First-principles data

1. In2HfSiO7 [Cm]: LAK (remark: doubtful: it includes the strain energy of another functional's geometry) mixing enthalpy with respect to C2/m In2Hf2O7 and C2/m In2Si2O7 6.400 meV per atom